Compound, System, Theory, Remark, Result
fcc Rh(100) under a thin melt-quenched SiO2 layer deposited with about 4 extra O atoms per nm², "layer of 43 atoms per nm², mean of 2 samples, 116 Å² surface cell", r2SCAN + Boltzmann transport, this method missed its lab check; a learned potential made the layer, "diffuseness 1 - p of electron scattering (share of drift momentum lost, 0 if specular) 0.940; added resistivity times thickness per surface of a thick film 6.26 μΩ cm nm"
"Al-terminated θ-CuAl2(110) with a flat, clean surface", "cut with its top layer 1.35 Å above the next (Al) layer, termination variant 1, 163 Å² surface cell", r2SCAN + Boltzmann transport, this method missed its lab check on pure metals, "diffuseness 1 - p of electron scattering (share of drift momentum lost, 0 if specular) 0.386; added resistivity times thickness per surface of a thick film (averaged over current directions) 5.06 μΩ cm nm; added resistivity times thickness per surface of a thick film (current along [001]) 4.09 μΩ cm nm; added resistivity times thickness per surface of a thick film (current along [1-10]) 6.04 μΩ cm nm; diffuseness 1 - p of electron scattering (share of drift momentum lost, 0 if specular) (before relaxation) 0.425; added resistivity times thickness per surface of a thick film (if it were fully diffuse) 13.10 μΩ cm nm"
Pmmn Cu3Al(100) roughened by 0.5 monolayer of its own atoms on random lattice sites, "mean of 2 samples, 92 Å² surface cell, with the a axis shorter than b", r2SCAN + Boltzmann transport, this method missed its lab check on pure metals, "diffuseness 1 - p of electron scattering (share of drift momentum lost, 0 if specular) 0.694; added resistivity times thickness per surface of a thick film (averaged over current directions) 11.61 μΩ cm nm; added resistivity times thickness per surface of a thick film (current along [001]) 10.93 μΩ cm nm; added resistivity times thickness per surface of a thick film (current along [010]) 12.28 μΩ cm nm"
"F/NiSi(001) (MnP type, Si termination, 1 adatom/cell)", "as-cut spacing of 0.59 Å from the top layer to the (Ni) layer below, A = 103 Å² per surface cell", PBEsol + Boltzmann transport, the same calculation in r2SCAN missed its lab check on pure metals; the bare face reconstructs in this cell, "diffuseness 1 - p of electron scattering (share of drift momentum lost, 0 if specular) 0.437; added resistivity times thickness per surface of a thick film (averaged over current directions) 7.58 μΩ cm nm; added resistivity times thickness per surface of a thick film (current along [010]) 8.88 μΩ cm nm; added resistivity times thickness per surface of a thick film (current along [100]) 6.31 μΩ cm nm; diffuse-scattering cross-section per defect 1.6 Å²; rise in resistivity times thickness over the clean surface's, scaled to one defect per nm² 0.28 μΩ cm nm"
"C54 TiSi2(001) with 8.3 C atoms per nm², deposited at random and annealed", "mean of 2 samples, 157 Å² surface cell, with a the shortest axis and c the longest", PBEsol + Boltzmann transport, the same calculation in r2SCAN missed its lab check on pure metals; the bare face reconstructs in this cell, "diffuseness 1 - p of electron scattering (share of drift momentum lost, 0 if specular) 0.812; added resistivity times thickness per surface of a thick film (averaged over current directions) 13.40 μΩ cm nm; added resistivity times thickness per surface of a thick film (current along [100]) 14.68 μΩ cm nm; added resistivity times thickness per surface of a thick film (current along [010]) 12.11 μΩ cm nm"
pristine Si-terminated (001) surface of C11b MoSi2, "terminated with the top layer 1.29 Å above the next ((Mo)) layer, (1×1) surface cell", r2SCAN + Boltzmann transport, this method missed its lab check on pure metals, "diffuseness 1 - p of electron scattering (share of drift momentum lost, 0 if specular) 0.000; added resistivity times thickness per surface of a thick film 0.01 μΩ cm nm; diffuseness 1 - p of electron scattering (share of drift momentum lost, 0 if specular) (before relaxation) 0.000; added resistivity times thickness per surface of a thick film (if it were fully diffuse) 62.46 μΩ cm nm"
"SiC-capped bcc W(110), thin cap generated by melt-quench", "surface cell of 114 Å², layer of 44 atoms/nm², ensemble average over 2 samples", LAK + Boltzmann transport, the same calculation in r2SCAN missed its lab check; a learned potential made the layer, "diffuseness 1 - p of electron scattering (share of drift momentum lost, 0 if specular) 0.643; added resistivity times thickness per surface of a thick film (averaged over current directions) 10.50 μΩ cm nm; added resistivity times thickness per surface of a thick film (current along [001]) 14.59 μΩ cm nm; added resistivity times thickness per surface of a thick film (current along [1-10]) 6.38 μΩ cm nm"
"NiSi2(111) (CaF2 structure type, Si termination) + 1 adsorbed Cl atom per surface unit of the calculation", "as-cut spacing of 0.78 Å from the top layer to the (Ni) layer below, A = 151 Å² per surface cell", r2SCAN + Boltzmann transport, this method missed its lab check on pure metals, "diffuseness 1 - p of electron scattering (share of drift momentum lost, 0 if specular) 0.539; added resistivity times thickness per surface of a thick film 16.33 μΩ cm nm; diffuse-scattering cross-section per defect 6.5 Å²; rise in resistivity times thickness over the clean surface's, scaled to one defect per nm² 1.98 μΩ cm nm"
CsCl-type NiAl(110) under a thin melt-quenched SiO2 layer, "layer of 39 atoms per nm², mean of 2 samples, 93 Å² surface cell", PBEsol + Boltzmann transport, the same calculation in r2SCAN missed its lab check on pure metals; a learned potential made the layer, "diffuseness 1 - p of electron scattering (share of drift momentum lost, 0 if specular) 0.590; added resistivity times thickness per surface of a thick film (averaged over current directions) 8.13 μΩ cm nm; added resistivity times thickness per surface of a thick film (current along [001]) 6.39 μΩ cm nm; added resistivity times thickness per surface of a thick film (current along [1-10]) 9.87 μΩ cm nm"
"hcp Ru(0001) with a N coverage of 7.9 atoms/nm², randomly deposited and annealed", "sample-averaged (N = 2), 101 Å² surface area per cell", PBEsol + Boltzmann transport, the same calculation in r2SCAN missed its lab check, "diffuseness 1 - p of electron scattering (share of drift momentum lost, 0 if specular) 0.801; added resistivity times thickness per surface of a thick film 5.76 μΩ cm nm"
Al-terminated C2/m CuAl(001) under a thin melt-quenched SiO2 layer, "layer of 39 atoms per nm², mean of 2 samples, cut with its top layer 0.22 Å above the next (Al) layer, termination variant 1, 146 Å² surface cell, cell with β = 125°", r2SCAN + Boltzmann transport, this method missed its lab check on pure metals; a learned potential made the layer; the bare face reconstructs in this cell, "diffuseness 1 - p of electron scattering (share of drift momentum lost, 0 if specular) 0.821; added resistivity times thickness per surface of a thick film (averaged over current directions) 19.24 μΩ cm nm; added resistivity times thickness per surface of a thick film (current along [010]) 15.77 μΩ cm nm; added resistivity times thickness per surface of a thick film (current along [100]) 22.72 μΩ cm nm"
pristine Si-terminated (101) surface of C11b WSi2, "terminated with the top layer 0.99 Å above the next ((W)) layer, (1×1) surface cell", LAK + Boltzmann transport, the same calculation in r2SCAN missed its lab check on pure metals, "diffuseness 1 - p of electron scattering (share of drift momentum lost, 0 if specular) 0.468; added resistivity times thickness per surface of a thick film (averaged over current directions) 49.12 μΩ cm nm; added resistivity times thickness per surface of a thick film (current along [010]) 5.24 μΩ cm nm; added resistivity times thickness per surface of a thick film (current along [10-1]) 92.42 μΩ cm nm; diffuseness 1 - p of electron scattering (share of drift momentum lost, 0 if specular) (before relaxation) 0.462; added resistivity times thickness per surface of a thick film (if it were fully diffuse) 105.01 μΩ cm nm"
fcc Cu(110) with an ordered adlayer of one O atom per primitive surface cell, primitive surface cell, PBEsol + Boltzmann transport, the same calculation in r2SCAN missed its lab check; the layer's order was imposed; the layer has no moiré or disorder to scatter from, "diffuseness 1 - p of electron scattering (share of drift momentum lost, 0 if specular) 0.271; added resistivity times thickness per surface of a thick film (averaged over current directions) 3.55 μΩ cm nm; added resistivity times thickness per surface of a thick film (current along [1-10]) 3.00 μΩ cm nm; added resistivity times thickness per surface of a thick film (current along [001]) 4.11 μΩ cm nm"
L12 Al3Lu(111) under a thin melt-quenched Al2O3 layer, "layer of 50 atoms per nm², mean of 2 samples, 120 Å² surface cell", PBEsol + Boltzmann transport, the same calculation in r2SCAN missed its lab check on pure metals; a learned potential made the layer, "diffuseness 1 - p of electron scattering (share of drift momentum lost, 0 if specular) 0.851; added resistivity times thickness per surface of a thick film 18.05 μΩ cm nm"
"N-covered fcc Rh(100), 7.8 N atoms nm⁻², random deposition followed by annealing", "sample-averaged (N = 2), 116 Å² surface area per cell", PBEsol + Boltzmann transport, the same calculation in r2SCAN missed its lab check, "diffuseness 1 - p of electron scattering (share of drift momentum lost, 0 if specular) 0.753; added resistivity times thickness per surface of a thick film 5.05 μΩ cm nm"
"O-covered fcc Ag(111), 4.3 O atoms nm⁻², random deposition followed by annealing", "sample-averaged (N = 2), 117 Å² surface area per cell", PBEsol + Boltzmann transport, the same calculation in r2SCAN missed its lab check; some of the deposited atoms didn't stay, "diffuseness 1 - p of electron scattering (share of drift momentum lost, 0 if specular) 0.707; added resistivity times thickness per surface of a thick film 10.82 μΩ cm nm"
fcc Ir(111) with a thin SiOCH capping layer generated by melt-quench, "surface cell of 102 Å², layer of 55 atoms/nm², ensemble average over 2 samples", PBEsol + spin-orbit coupling + Boltzmann transport, the same calculation in r2SCAN missed its lab check; a learned potential made the layer, "diffuseness 1 - p of electron scattering (share of drift momentum lost, 0 if specular) 0.800; added resistivity times thickness per surface of a thick film 4.99 μΩ cm nm"
bcc Mo(110) with one adsorbed F atom per cell, 112 Å² surface cell, r2SCAN + Boltzmann transport, this method missed its lab check, "diffuseness 1 - p of electron scattering (share of drift momentum lost, 0 if specular) 0.271; added resistivity times thickness per surface of a thick film (averaged over current directions) 2.86 μΩ cm nm; added resistivity times thickness per surface of a thick film (current along [001]) 3.19 μΩ cm nm; added resistivity times thickness per surface of a thick film (current along [1-10]) 2.52 μΩ cm nm; diffuse-scattering cross-section per defect 18.5 Å²; rise in resistivity times thickness over the clean surface's, scaled to one defect per nm² 1.95 μΩ cm nm"
"Al/Pd-terminated B20 PdAl(100) with a flat, clean surface", "cut with its top layer 0.96 Å above the next (Al/Pd) layer, primitive surface cell", r2SCAN + Boltzmann transport, this method missed its lab check on pure metals; leaves out conduction by topological surface states, "diffuseness 1 - p of electron scattering (share of drift momentum lost, 0 if specular) 0.363; added resistivity times thickness per surface of a thick film (averaged over current directions) 12.79 μΩ cm nm; added resistivity times thickness per surface of a thick film (current along the less resistive of two perpendicular surface axes) 12.55 μΩ cm nm; added resistivity times thickness per surface of a thick film (current along the more resistive of two perpendicular surface axes) 13.04 μΩ cm nm; diffuseness 1 - p of electron scattering (share of drift momentum lost, 0 if specular) (before relaxation) 0.346; added resistivity times thickness per surface of a thick film (if it were fully diffuse) 35.23 μΩ cm nm"
one carbon atom per cell adsorbed on CsCl-type RuAl(110), surface cell area 101 Å², r2SCAN + Boltzmann transport, this method missed its lab check on pure metals, "diffuseness 1 - p of electron scattering (share of drift momentum lost, 0 if specular) 0.555; added resistivity times thickness per surface of a thick film (averaged over current directions) 6.06 μΩ cm nm; added resistivity times thickness per surface of a thick film (current along [001]) 2.00 μΩ cm nm; added resistivity times thickness per surface of a thick film (current along [1-10]) 10.11 μΩ cm nm; diffuse-scattering cross-section per defect 14.5 Å²; rise in resistivity times thickness over the clean surface's, scaled to one defect per nm² 1.58 μΩ cm nm"
"adatom-roughened RhSi(010) (MnP prototype, host atoms on random lattice sites, θ = 0.5 ML)", "sample-averaged (N = 2), 142 Å² surface area per cell", r2SCAN + Boltzmann transport, this method missed its lab check on pure metals, "diffuseness 1 - p of electron scattering (share of drift momentum lost, 0 if specular) 0.821; added resistivity times thickness per surface of a thick film (averaged over current directions) 163.59 μΩ cm nm; added resistivity times thickness per surface of a thick film (current along [100]) 286.92 μΩ cm nm; added resistivity times thickness per surface of a thick film (current along [001]) 41.59 μΩ cm nm"
"Al-terminated L12 Al3Sc(100) with 8.2 O atoms per nm², deposited at random and annealed", "mean of 2 samples, 134 Å² surface cell", r2SCAN + Boltzmann transport, this method missed its lab check on pure metals, "diffuseness 1 - p of electron scattering (share of drift momentum lost, 0 if specular) 0.750; added resistivity times thickness per surface of a thick film 20.11 μΩ cm nm"
IrAl(110) (CsCl structure type) covered by a thin melt-quenched Al2O3 overlayer, "surface cell of 101 Å², layer of 49 atoms/nm², ensemble average over 2 samples", r2SCAN + Boltzmann transport, this method missed its lab check on pure metals; a learned potential made the layer; a wider cell would probably scatter more, "diffuseness 1 - p of electron scattering (share of drift momentum lost, 0 if specular) 0.404; added resistivity times thickness per surface of a thick film (averaged over current directions) 17.56 μΩ cm nm; added resistivity times thickness per surface of a thick film (current along [001]) 11.73 μΩ cm nm; added resistivity times thickness per surface of a thick film (current along [1-10]) 23.20 μΩ cm nm"
"CoSi2(100) (CaF2 structure type, Si termination) + 1 adsorbed H atom per surface unit of the calculation", surface cell area 113 Å², r2SCAN + Boltzmann transport, this method missed its lab check on pure metals; the bare face reconstructs in this cell, "diffuseness 1 - p of electron scattering (share of drift momentum lost, 0 if specular) 0.546; added resistivity times thickness per surface of a thick film 8.94 μΩ cm nm; diffuse-scattering cross-section per defect -9.9 Å²; rise in resistivity times thickness over the clean surface's, scaled to one defect per nm² -1.62 μΩ cm nm"